Calculated properties

With ωB97X-D3(BJ), we obtain for gaseous TiCl4(PH3)⁻ (doublet, anion of: tetrachloro(phosphine)titanium) a zero-point energy of 0.874 eV.

Calculations on the reaction MoO2Cl2 → MoOCl2* + O* (dissociative adsorption) on clean ruthenium (0001) surface (A = 1.01 nm² per surface cell) with r2SCAN+rVV10 yield a zero-point vibrational energy (ZPVE) correction to the adsorption energy of the reactant before it reacts of 0.00 eV.